Calculated properties

Q: What does optB88-vdW//r²SCAN+rVV10 give for the reaction [C3H4F3S]* + MoO2Cl2 → Cl* + [C3H4F3S]MoO2Cl at a full inhibitor layer of CF3C2H4SH (bound by CF3C2H4SH + OH* → C3H4SF3* + H2O; 2.7 per nm²), less one molecule per cell, on non-crystalline Al₂O₃ with 7.2 surface OH groups per square nanometer (supercell area of 1.11 nm²) (remark: not checked against measurements; an unconfirmed saddle; one patch of a glass that a learned potential made; other bonds change too; the slab has a lower form)?
A: The transition-state energy (relative to the separated reactants) is -1.12 eV and the activation barrier (from the adsorbed state) is 0.28 eV.

Task: estimate the r²SCAN+rVV10 result for the reaction HfCl4 → HfCl3* + Cl* at a full inhibitor layer of 2,2,6,6-tetramethyl-3,5-heptanedione (enol) (bound by Hthd → C11H19O2* + ½ H2; 1.3 per nm²) on bare (110) face of tungsten (supercell area of 1.48 nm²) (remark: not checked against measurements; the top may be a constrained point on the way into the layer).
Answer: transition-state energy (relative to the separated reactants) 0.14 eV and shift of the transition-state energy by the inhibitor (inhibited less uninhibited surface, each at its best site) 3.16 eV

Q: What does rev-vdW-DF2//r²SCAN+rVV10 give for the reaction O-H* + Hf(NMe2)4 → O-Hf(NMe2)3* + HNMe2 (Hf(NMe2)4 = tetrakis(dimethylamido)hafnium) at a full inhibitor layer of 2,2,6,6-tetramethyl-3,5-heptanedione (enol) (bound by Hthd + OH* → C11H19O2* + H2O; 1.4 per nm²), less one molecule per cell, on non-crystalline SiO₂ with 4.1 surface OH groups per square nanometer (supercell area of 1.45 nm²) (remark: not checked against measurements; from a constrained structure, not a true saddle; one patch of a glass that a learned potential made; the slab has a lower form)?
A: The transition-state energy (relative to the separated reactants) is -0.84 eV and the activation barrier (from the adsorbed state) is 0.11 eV.

Task: estimate the r²SCAN+rVV10 result for the reaction Si-O + H2O → Si-OH + H-O of one molecule with one Si-O bond in H-free amorphous silicon oxycarbide with 9 at.% C (Si₄₂C₁₀O₆₄ model) (a single typical 1.63 Å bond between the attacked Si (bound to 3 O, 1 C) and the leaving O (bound to 2 Si, bond angle 139°)) (remark: barely checked against measurements; the glass is a bond-switching model; other bonds change too; probably about 0.2 eV too low, to judge by coupled cluster on molecules; the highest of 3 saddles).
Answer: transition-state energy (relative to the free gas and the empty glass) 1.92 eV

Q: What does r²SCAN+rVV10 give for the reaction Hf(NMe2)4 → C8H23HfN4* + H* (by C-H scission; Hf(NMe2)4 = tetrakis(dimethylamido)hafnium) at a full inhibitor layer of butylphosphonic acid (bound by BuPO3H2 → PC4H10O3* + ½ H2; 5.4 per nm²) on bare Cu(111) (1.48 nm² cell) (remark: not checked against measurements; a surface atom is drawn up, over an unknown barrier; from a constrained structure, not a true saddle)?
A: The transition-state energy (relative to the separated reactants) is 3.43 eV and the activation barrier (from the adsorbed state) is 3.97 eV.

Task: estimate the r²SCAN+rVV10 result for the reaction Ru(tmm)(CO)3 → Ru(tmm)(CO)2* + CO* (Ru(tmm)(CO)3 = tricarbonyl(trimethylenemethane)ruthenium) at a full inhibitor layer of methanethiol (bound by MeSH → CH3S* + ½ H2; 6.3 per nm²), less one molecule per cell, on bare (0001) face of ruthenium (supercell area of 1.57 nm²) (remark: not checked against measurements; the inhibitors move aside, over an unknown barrier; the top may be a constrained point on the way into the layer).
Answer: transition-state energy (relative to the separated reactants) 0.49 eV and shift of the transition-state energy by the inhibitor (inhibited less uninhibited surface, each at its best site) 4.43 eV

Task: estimate the r²SCAN+rVV10 result for the reaction Ru(tmm)(CO)3 → Ru(tmm)(CO)2* + CO (Ru(tmm)(CO)3 = tricarbonyl(trimethylenemethane)ruthenium) at a full inhibitor layer of (dimethylamino)trimethylsilane (bound by SiMe3(NMe2) + H* → SiC3H9* + C2H7N; 2.5 per nm²), less one molecule per cell, on non-crystalline HfO₂ with 6.7 surface OH groups per square nanometer (supercell area of 1.19 nm²) (remark: not checked against measurements; an unconfirmed saddle; one patch of a glass that a learned potential made; the top may be a constrained point on the way into the layer).
Answer: transition-state energy (relative to the separated reactants) 1.08 eV, activation barrier (from the adsorbed state) 1.86 eV and shift of the transition-state energy by the inhibitor (inhibited less uninhibited surface, each at its best site) 0.38 eV

Task: estimate the ωB97M-V//r²SCAN+rVV10 result for the reaction O-H* + HfCl4 → O-HfCl3* + HCl at a full inhibitor layer of acetylacetone (enol) (bound by Hacac + OH* → C5H7O2* + H2O; 3.0 per nm²) on hydroxylated m-ZrO₂(1̄11) with 4.5 bridging OH/nm² (supercell area of 1.33 nm²) (remark: not checked against measurements; from a constrained structure, not a true saddle).
Answer: transition-state energy (relative to the separated reactants) -0.22 eV, activation barrier (from the adsorbed state) 0.20 eV and shift of the transition-state energy by the inhibitor (inhibited less uninhibited surface, each at its best site) 2.19 eV

Task: estimate the r²SCAN+rVV10 result for the reaction N-H* + HfCl4 → N-HfCl3* + HCl at a full inhibitor layer of 2,2,6,6-tetramethyl-3,5-heptanedione (enol) (bound by Hthd + NH2* → C11H19O2* + NH3; 1.7 per nm²), less one molecule per cell, on amorphous Si₃N₄ with 4.3×10¹⁴ cm⁻² NH₂ and 4.3×10¹⁴ cm⁻² NH (supercell area of 1.16 nm²) (remark: not checked against measurements; its edge-sharing tetrahedra may be unusually reactive; one patch of a glass that a learned potential made; the reference layer relaxed to a lower form; the slab has a lower form).
Answer: transition-state energy (relative to the separated reactants) -0.70 eV, activation barrier (from the adsorbed state) 1.26 eV, shift of the transition-state energy by the inhibitor (inhibited less uninhibited surface, each at its best site) 0.59 eV, reaction energy (from the separated reactants to the adsorbed products) -0.97 eV and reaction energy (from the separated reactants to the separated products) -0.54 eV

Q: What does r²SCAN+rVV10 give for the reaction Hf(NMe2)4 → C8H23HfN4* + H* (by C-H scission; Hf(NMe2)4 = tetrakis(dimethylamido)hafnium) at a full inhibitor layer of butanal (bound by butanal → C4H7O* + ½ H2; 5.9 per nm²), less one molecule per cell, on bare Mo(110) (1.54 nm² cell) (remark: not checked against measurements)?
A: The transition-state energy (relative to the separated reactants) is 1.42 eV, the activation barrier (from the adsorbed state) is 2.19 eV and the shift of the transition-state energy by the inhibitor (inhibited less uninhibited surface, each at its best site) is 4.67 eV.

Q: What does r²SCAN+rVV10 give for the reaction HexSH → C6H13S* + H* (by S-H scission, with the H going to the surface's N; HexSH = hexanethiol) on clean TiN (100) facet (supercell area of 1.16 nm²) (remark: this method missed its lab check on barriers)?
A: The transition-state energy (relative to the separated reactants) is -1.05 eV.

Q: What does r²SCAN on r²SCAN+rVV10 geometries give for the reaction Si-N + H2O → Si-OH + H-N of one molecule with one Si-N bond in Si₂₈B₂₄N₅₄C₈H₁₀ model of amorphous SiBCN with 8 at.% hydrogen (mean of representative bonds, n = 3) (remark: barely checked against measurements; the glass is a bond-switching model; this glass's gap and easiest reactions may be those of defects; probably about 0.2 eV too low, to judge by coupled cluster on molecules; many such bonds gave no path; at some sites the attacked bond doesn't fully break)?
A: The transition-state energy (relative to the free gas and the empty glass) is 2.24 eV.

Q: What does optB88-vdW//r²SCAN+rVV10 give for the reaction [C4H7O]* + Ru(tmm)(CO)3 → [C4H7O]Ru(tmm)(CO)2* + CO (Ru(tmm)(CO)3 = tricarbonyl(trimethylenemethane)ruthenium) at a full inhibitor layer of butanal (bound by butanal → C4H7O* + H*; 3.8 per nm²), less one molecule per cell, on clean C54-TiSi₂(001) surface (supercell area of 1.57 nm²) (remark: not checked against measurements; a spectator ligand has slipped on or left its metal; the slab has a lower form)?
A: The transition-state energy (relative to the separated reactants) is 0.73 eV, the activation barrier (from the adsorbed state) is 1.61 eV and the reaction energy (from the separated reactants to the adsorbed products) is 0.70 eV.

Q: What does optB88-vdW//r²SCAN+rVV10 give for the reaction Ru(EtCp)2 → Ru(EtCp)* + EtCp* (Ru(EtCp)2 = bis(ethylcyclopentadienyl)ruthenium) at a full inhibitor layer of 3-hexyne (bound by hexyne → C6H9* + ½ H2; 3.4 per nm²), less one molecule per cell, on bare (0001) face of cobalt (supercell area of 1.47 nm²) (remark: not checked against measurements; from a constrained structure, not a true saddle)?
A: The transition-state energy (relative to the separated reactants) is 1.93 eV, the activation barrier (from the adsorbed state) is 2.93 eV and the shift of the transition-state energy by the inhibitor (inhibited less uninhibited surface, each at its best site) is 2.38 eV.

Q: What does r²SCAN on r²SCAN+rVV10 geometries give for the reaction Si-C + NH3 → Si-NH2 + H-C of one molecule with one Si-C bond in hydrogenated amorphous SiC with 42 atomic percent hydrogen (simulated as Si₄₀C₄₄H₆₀) (at a representative 1.91 Å Si–C bond, with the attacked Si coordinated by 4 C, and the leaving C by 1 H and 3 Si at 107°, 111° and 115° to that bond) (remark: barely checked against measurements; the glass is a bond-switching model; probably about 0.2 eV too low, to judge by coupled cluster on molecules)?
A: The transition-state energy (relative to the free gas and the empty glass) is 4.13 eV and the activation barrier (from the molecule's lowest state beside the bond) is 1.97 eV.

Task: estimate the r²SCAN+rVV10 result for the reaction Ge-O + H2 → Ge-H + H-O of one molecule with one Ge-O bond in amorphous GeO2 (at one 1.75 Å bond picked as typical, with the attacked Ge bonded to 4 O, and the leaving O to 2 Ge at an angle of 132° to the bond) (remark: barely checked against measurements; a learned potential made the glass; probably about 0.2 eV too low, to judge by coupled cluster on molecules; reducing the cations instead may be far more favourable).
Answer: transition-state energy (relative to the free gas and the empty glass) 1.94 eV and activation barrier (from the molecule's lowest state beside the bond) 2.02 eV

Q: What does RPBE//r²SCAN+rVV10 give for the reaction Ru(tmm)(CO)3 → Ru(tmm)(CO)2* + CO (Ru(tmm)(CO)3 = tricarbonyl(trimethylenemethane)ruthenium) on OH-terminated disordered RuO₂ layer on Ru(0001) at 3.8 OH/nm², modelling native ruthenium oxide (supercell area of 1.57 nm²) (remark: r2SCAN+rVV10 missed its lab check on barriers; its electronic state is in doubt; one patch of a glass that a learned potential made; other bonds change too)?
A: The transition-state energy (relative to the separated reactants) is 1.84 eV.

Q: What does PBE0-D3(BJ) on r²SCAN+rVV10 geometries give for the reaction Si-O + H2O → Si-OH + H-O of one molecule with one Si-O bond in Si₄₀O₄₀N₁₈C₁₀H₁₄ model of amorphous SiOCN with 11 at.% hydrogen (for one reaction site picked to give a low-energy product, where O joining 2 Si at 172° is displaced from Si bonded to 3 O and 1 C, breaking a 1.67 Å bond) (remark: barely checked against measurements; the glass is a bond-switching model; probably about 0.2 eV too low, to judge by coupled cluster on molecules)?
A: The transition-state energy (relative to the free gas and the empty glass) is 1.07 eV and the activation barrier (from the molecule's lowest state beside the bond) is 1.65 eV.

Task: estimate the r²SCAN+rVV10 result for the reaction O-H* + MoO2Cl2 → O-MoO2Cl* + HCl at a full inhibitor layer of bis(dimethylamino)dimethylsilane (bound by SiMe2(NMe2)2 + 2 H* → SiC4H13N* + C2H7N; 2.0 per nm²), less one molecule per cell, on a-WO₃ surface (4.1 OH nm⁻²) representing the native oxide of tungsten (supercell area of 1.46 nm²) (remark: not checked against measurements; from a constrained structure, not a true saddle; one patch of a glass that a learned potential made).
Answer: transition-state energy (relative to the separated reactants) -0.80 eV, activation barrier (from the adsorbed state) 0.63 eV and shift of the transition-state energy by the inhibitor (inhibited less uninhibited surface, each at its best site) -0.51 eV

Q: What does r²SCAN on r²SCAN+rVV10 geometries give for the reaction Ti-O + H2O → Ti-OH + H-O of one molecule with one Ti-O bond in SrTiO₃ glass (at one 1.8 Å bond chosen for a low-energy saddle point, where the Ti under attack has 5 O neighbours and the leaving O has 1 Ti and 3 Sr, its other bonds lying at 100°, 100° and 106° to this one) (remark: barely checked against measurements; a learned potential made the glass; other bonds change too; probably about 0.2 eV too low, to judge by coupled cluster on molecules; the search is unsure in glasses with a metal; the attacked bond doesn't fully break; a higher saddle may lie on the way)?
A: The transition-state energy (relative to the free gas and the empty glass) is -0.40 eV.

Task: estimate the r²SCAN on r²SCAN+rVV10 geometries result for the reaction Si-O + NH3 → Si-NH2 + H-O of one molecule with one Si-O bond in organosilicate glass (SiCOH) with CH3/Si = 1/3 (Si₃₀C₁₀O₅₅H₃₀ model) (mean of representative bonds, n = 3) (remark: barely checked against measurements; the glass is a bond-switching model; probably about 0.2 eV too low, to judge by coupled cluster on molecules).
Answer: transition-state energy (relative to the free gas and the empty glass) 1.90 eV and activation barrier (from the molecule's lowest state beside the bond) 1.50 eV

Q: What does PBE0-D3(BJ) on r²SCAN+rVV10 geometries give for the reaction Si-Si + HF → Si-F + H-Si of one molecule with one Si-Si bond in hydrogenated amorphous silicon (a-Si:H) containing 10% hydrogen (H₁₂Si₁₀₈ supercell) (lowest identified by screening such bonds) (remark: barely checked against measurements; a learned potential made the glass; some cells of the glass have a lower form; probably about 0.2 eV too low, to judge by coupled cluster on molecules)?
A: The transition-state energy (relative to the free gas and the empty glass) is 0.39 eV.